Computed values

Compound; Case; Functional; Remark; Result
hydroxylated monoclinic HfO2(001), with 7.6 bridging OH per nm²; reaction O-H* + WF6 → O-WF5* + HF (first ligand exchange), 1.06 nm² cell; rev-vdW-DF2//r2SCAN+rVV10; "not checked against measurements; includes a rearrangement after desorption; other bonds change too"; E_des of the gas-phase product -0.95 eV
Si(111) capped by a monolayer of H, one on each topmost Si; etch step (*Si)SiI3 + I(g) → *Si• + SiI4(g) (I• breaking the last Si-Si back bond), 1.15 nm² cell; rev-vdW-DF2//r2SCAN+rVV10; "not checked against measurements; its electronic state is in doubt"; desorption energy of the volatile product 0.48 eV
amorphous SiO2 slab terminated with OH at an areal density of 4.1 nm⁻²; "etch step (*O)SiF3 + CF4(g) → *OCF3 + SiF4(g) (CF4 breaking the last Si-O back bond; once the site has reacted with 2 HF), at the Si that starts bonded to F at 1.56, F at 1.57, F at 1.57 and O at 1.60 Å, whose 1.60 Å bond breaks, 1.45 nm² cell"; RPBE//r2SCAN+rVV10; "not checked against measurements; a better way to the gas may need less; one patch of a glass that a learned potential made; one site of one small amorphous model; the surface is metastable, as it has a lower form"; desorption energy E_des of the volatile product -0.32 eV
Ru(0001) bearing 1.0 terrace Cl per nm²; etch step *RuO2 + *Cl → RuO2Cl(g) (the Ru is an adatom, and takes Cl from the terrace), 1.01 nm² cell; r2SCAN+rVV10; "not checked against measurements; a structure isn't fully relaxed; the open-shell product is less sure"; desorption energy of the volatile product 4.68 eV
hydroxylated α-Al2O3(1-102), with 4.1 terminal OH and 4.1 bridging OH per nm²; etch step *Al + *OH + HBr(g) → *Al-Br + H2O(g) (HBr turning OH into H2O), 1.22 nm² cell; RPBE//r2SCAN+rVV10; "not checked against measurements; a better way to the gas may need less"; desorption energy of the volatile product 0.88 eV
clean anatase TiO2(101); "etch step *Ti + *OH + HF(g) → *Ti-F + H2O(g) (HF turning OH into H2O; once the site has reacted with 1 HF), 1.16 nm² cell"; ωB97M-V//r2SCAN+rVV10; "not checked against measurements; a better way to the gas may need less"; desorption energy of the volatile product 0.82 eV
amorphous Si3N4 terminated with 4.3 F atoms and 4.3 NH groups per nm²; "etch step (*N)2SiF2 + HF(g) + H2O(g) → (*N)SiF3 + *NH + H2O(g) (HF breaking the Si-N back bond, with H2O as the proton's relay; once the site has reacted with 1 HF), at the Si that starts bonded to F at 1.58, F at 1.58, N at 1.72 and N at 1.74 Å, whose 1.72 Å bond breaks, 1.16 nm² cell"; RPBE//r2SCAN+rVV10; "not checked against measurements; a better way to the gas may need less; its edge-sharing tetrahedra may be unusually reactive; one patch of a glass that a learned potential made; one site of one small amorphous model; the surface is metastable, as it has a lower form"; desorption energy E_des of the volatile product 0.16 eV
chlorine-terminated Si(001)-2×1 surface; "reaction AsH3(g) + Cl* → AsH2* + HCl(g) (exchange with a surface group; the two bonds swap partners) at a surface Ge atom next to Ge, 2.36 nm² cell"; RPBE//r2SCAN+rVV10; "not checked against measurements; includes a rearrangement after desorption"; desorption energy of the gas-phase product -0.98 eV
hydroxylated wurtzite ZnO(0001), with 5.6 bridging OH per nm²; etch step *Zn + *OH + HBr(g) → *Zn-Br + H2O(g) (HBr turning OH into H2O), 1.08 nm² cell; HSE06-D3(BJ)//r2SCAN+rVV10; "not checked against measurements; a better way to the gas may need less; the polar slab has an unscreened field"; desorption energy E_des of the volatile product 1.09 eV